formula & case & theory & remark & log10 of the upper-bound rate coefficient in s⁻¹ (300 °C, 100 Pa N2 buffer gas) \\
\hline
gas-phase reaction Ru(Me-amd)2(CO)2 → Ru(Me-amd)(CO)2 + Me-amd & Me-amd: N,N'-dimethylacetamidinate & a collision-limit estimate on r²SCAN-D4//PBE0-D3(BJ) with Lindemann falloff & not checked against measurements & -5.5 \\
gas-phase reaction BH2N(C(CH3)(NCH3))(CH3) → CH3NC(CH3)NCH2 + BH3 & - & transition-state theory on ωB97M(2)//PBE0-D3(BJ) with Lindemann falloff & the same calculation in ωB97M-V missed its lab check on main-group rates; the saddle lies below the separated products & -5.5 \\
gas-phase reaction NbCp(CO)4 → NbCp(CO)3 + CO & - & a collision-limit estimate on CCSD(T)//PBE0-D3(BJ) with Lindemann falloff & not checked against measurements; a ground state's spin is unsure; the products need a change of spin & 2.2 \\